1. interstitial-type H defect near the boundary of non-crystalline HfO2 on non-crystalline In2O3, site in a-In2O3 at 3.2 Å from interface no. 1, bound to 1 O in the +1 state and to 1 In in the -1 state: DFT-HSE06 (remark: one site in one model; one charge is only metastable; includes a wider rearrangement of the stack; this method missed its lab check) transition level above valence band of amorphous In2O3 (+1/0) 6.60 eV, transition level below conduction band of amorphous In2O3 (+1/0) -4.56 eV, transition level above valence band of amorphous HfO2 (+1/0) 6.85 eV, transition level below conduction band of amorphous HfO2 (+1/0) -1.29 eV